First-principles data

GGA-PBEsol gives Y3ScC2S2 (P3m1) a bulk modulus of 117 GPa.
rVV10 predicts that ZrTiSe6 (Pm) has a bulk modulus of 36 GPa.
HSE12+SOC predicts that CdAl2 (Fm-3m) has a bulk modulus of 58 GPa.
SevenNet-l3i5 (machine-learned potential) gives YSc2GaC (P4/mmm) a bulk modulus of 88 GPa.
SevenNet-0 (machine-learned potential) predicts that Ga2Si2S3O3 (P1) has a bulk modulus of 44 GPa.
GGA-PBEsol gives HfZrCo2As2 (P-4m2) a bulk modulus of 170 GPa.
PET-MAD-S 1.6 (machine-learned potential) predicts that Ga3AlAs3Sb (R3m) has a bulk modulus of 60 GPa.
PET-MAD-S 1.6 (machine-learned potential) predicts that MgGaInSe2Te2 (C2) has a bulk modulus of 31 GPa.